According to r2SCAN, In2ZrF6 (space group P-3m1) (-3.6% biaxial strain in the (0001) plane, other dimensions held) has a calculated smallest direct gap of 3.810 eV.
According to PBEsol, K<sub>2</sub>CdFCl<sub>3</sub> (space group #71) has a calculated energy gap of 3.5 eV.